DFT results

orthorhombic Ta<sub>2</sub>SbO<sub>7</sub>F (Cmmm, #65) by hybrid DFT (HSE06) -> formation energy from the elements -2.54 eV/atom
tetragonal LaLuO<sub>2</sub>Te (I4mm, #107) by TM -> cell volume per atom 19.9 Å^3/atom
VTlF<sub>2</sub>, slab model of the (11-20) surface, thickness ≈ 10 Å, indices referred to the ordered cell, In substituted for the outermost Tl by DFT (r2SCAN) -> magnetic moment 0.76 μ_B/atom
hexagonal UPdSn(10-10) (P6<sub>3</sub>/mmc, #194), 12.8 Å thick by PBEsol+D3(BJ) -> magnetic moment 0.92 μ_B/atom
BeHg3S4 (I-42m), Bi substituting for Hg (site 1 of 2), 1 in 24 by hybrid DFT (HSE06) (remark: doubtful: it includes the strain energy of another functional's geometry) -> substitutional energy 1.46 eV
monoclinic CaZr<sub>5</sub>N<sub>6</sub>(010) (C2/m, #12), 9.7 Å thick by HISS -> calculated band gap 0.00 eV
cubic ZrV<sub>2</sub>O<sub>7</sub> (Pa-3, #205), In<sub>Zr</sub> defect, 1-in-4 replacement by hybrid DFT (HSE06) -> calculated widest band gap in the vicinity of the Fermi level 3.911 eV, calculated E<sub>LUMO</sub> − E<sub>HOMO</sub> 0.000 eV, net μ<sub>spin</sub> per cell 1 Bohr magnetons, highest spin moment of any atom 0.074 Bohr magnetons [lab value: undoped ZrV2O7 (Pa-3): optical gap 2.05 eV (ceramic, 298 K, UV-vis absorption)]
rhombohedral SnGe<sub>3</sub>Si<sub>10</sub> (R3m, #160), P<sub>Si</sub> defect (site 7 of 10), 1-in-30 replacement by hybrid DFT (HSE06) -> mean density of states in a window of roughly ±0.4 eV centred on E<sub>F</sub> 0.117 states/eV per atom
orthorhombic ordered AuBr<sub>0.5</sub>I<sub>0.5</sub> (Cmme, #67), Zn<sub>Au</sub> defect (6-fold site), 1-in-16 replacement by SevenNet-l3i5+D3(BJ) (machine-learned potential) -> substitutional energy -0.81 eV
monoclinic InSb<sub>3</sub>STe<sub>5</sub> (Cm, #8), 2D sheet, 1 monolayer by PBEsol+D3 (remark: doubtful) -> electron affinity (EA) 4.74 eV
monoclinic Mg<sub>4</sub>NiO<sub>5</sub>(100) (C2/m, #12), 17.1 Å thick by PBEsol+DMFT -> maximum PM-phase persistent d-shell moment 1.887 Bohr magnetons, max. instantaneous d moment 1.915 Bohr magnetons
Cu8Si (I4/mmm), (100) surface, 7.5 Å film by DFT (r2SCAN) -> mean density of states in a window of roughly ±0.2 eV centred on E<sub>F</sub> 0.339 states/eV per atom
CoPt2Ni3 (Cm), (010) surface, 6.6 Å film by MACE-MPA-0 (machine-learned potential) -> surface energy per unit area 2.14 J/m²
rhombohedral LaScSe<sub>2</sub>(11-20) (R-3m, #166), 11.9 Å thick by DFT (r2SCAN) -> work function Φ 2.55 eV
triclinic Ge<sub>3</sub>PO<sub>4</sub>F<sub>3</sub> (P1, #1) by hybrid DFT (HSE06) -> calculated widest band gap in the vicinity of the Fermi level 5.399 eV, calculated E<sub>LUMO</sub> − E<sub>HOMO</sub> 5.399 eV, VRH shear modulus G 7.55 GPa, Young's modulus E in the Hill approximation 17.73 GPa, Poisson's ratio ν<sub>H</sub> in the Hill approximation 0.175
RuCo3 (P-6m2), (11-20) surface, 6.4 Å film by hybrid DFT (HSE06) -> magnetic moment 1.77 μ_B/atom